Simulation summary

With GGA-PBEsol, we obtain for the V-Co-Al compound VCo3Al2 (P4/mmm) (cell parameters taken from VCo3Ga2) (remark: without LO-TO splitting) a highest zone-center phonon of 361 cm-1.
With GGA-PBEsol, we obtain for calcium silver indium selenide (Ca2AgInSe4) (I-42m) a shear modulus (Hill average) of 4.46 GPa, a Young's modulus (Hill average) of 12.91 GPa, an elastic constant C11 of 45.07 GPa, an elastic constant C12 of 41.45 GPa and an elastic constant C13 of 38.55 GPa.
With GGA-PBEsol, we obtain for SnSiC (P-3m1) a volume of 17.7 Å³/atom.
Calculations on the Ta-W compound TaW5 (P-1) with rMS-RPBEl yield a density of states within about 0.4 eV of the Fermi level of 0.381 states/eV per atom.
Calculations on the Nb-Mo-W compound Nb6MoW3 (Amm2) with HSE06 yield a density of states within about 0.2 eV of the Fermi level of 0.691 states/eV per atom.
Calculations on HgZnCuBS4 (I-4) with GGA-PBEsol yield a formation energy of -0.46 eV/atom.
Calculations on calcium ruthenium antimonide (CaRu2Sb2) (I4/mmm) (cell parameters taken from LaRu2Sb2) with HSEsol (remark: without LO-TO splitting) yield a highest zone-center phonon of 266 cm-1.
Calculations on magnesium iridium silicide (Mg2IrSi2) (P4/mbm) with HSE06 (remark: without LO-TO splitting) yield a highest zone-center phonon of 480 cm-1.
With HSE06, we obtain for gallium nitride (Ga2N) (R-3m) a volume of 12.5 Å³/atom.
Calculations on manganese silicide (Mn3Si) (P63/mmc) with SevenNet-0 (machine-learned potential) (remark: not the ground state) yield an elastic constant C44 of 33.24 GPa, a Poisson's ratio (Hill average) of 0.394, a longitudinal speed of sound in a polycrystal of 5.110 km/s, a transverse speed of sound in a polycrystal of 2.138 km/s and an elastic Debye temperature of 321.9 K.
Calculations on cesium scandium manganese chloride (CsScMnCl6) (P312) with r²SCAN (remark: without LO-TO splitting) yield a highest zone-center phonon of 319 cm-1.
With LDA, we obtain for the Ir-Pd-Hf compound IrPdHf2 (Fm-3m) a calculated band gap of 0.00 eV.
With LDA, we obtain for B6P2AsSb3 (P3m1) (-2.4% isotropic strain within the (10-10) plane) an energy relative to the unstrained cell of 18.41 meV/atom and a mean in-plane stress, positive in tension of -8.464 GPa.
With MACE-MPA-0 (machine-learned potential), we obtain for the Hf-Nb-Al compound Hf3NbAl2 (P-3m1) a shear modulus (Hill average) of 68.08 GPa, a Young's modulus (Hill average) of 176.4 GPa, an elastic constant C11 of 241.3 GPa, an elastic constant C12 of 109.5 GPa, an elastic constant C13 of 83.14 GPa and an elastic constant C33 of 260.6 GPa.
With r²SCAN+rVV10, we obtain for lead germanide (Pb3Ge5) (Pmm2) a density of states within about 0.4 eV of the Fermi level of 0.180 states/eV per atom.
Calculations on the Mo-Co compound Mo2Co (I4/mcm) with PET-OMat-S (machine-learned potential) yield a formation energy of 0.00 eV/atom.